Calculated properties

Formula, Functional, Result
CCHCHCC adsorbed on Al/Ni-terminated NiAl(110), rev-vdW-DF2, "shortest interfacial C–Ni bond, adsorbate C to surface Ni 1.97 angstrom; shortest interfacial C–Al bond, adsorbate C to surface Al 2.09 angstrom; longest intra-adsorbate C-C bond length 1.44 angstrom; max. C-H bond length (adsorbate) 1.10 angstrom"
Ni(111) with adsorbed CH, rev-vdW-DF2, "shortest interfacial C–Ni bond, adsorbate C to surface Ni 1.83 angstrom; d_C–H of the adsorbed species 1.10 angstrom"
"cyclo[CCHCHCHCH] ring on Ni-terminated Ni₂Si(100), δ phase, axes ordered b < a < c", rev-vdW-DF2, "shortest interfacial C–Ni bond, adsorbate C to surface Ni 1.93 angstrom; longest intra-adsorbate C-C bond length 1.47 angstrom; d_C–H of the adsorbed species 1.09 angstrom"
CN adsorbed on Ni/Si-terminated NiSi(010) (axes b < a < c), rev-vdW-DF2, "shortest interfacial C–Ni bond, adsorbate C to surface Ni 1.82 angstrom; shortest interfacial N–Si bond, adsorbate N to surface Si 1.83 angstrom; d_C–N of the adsorbed species 1.21 angstrom"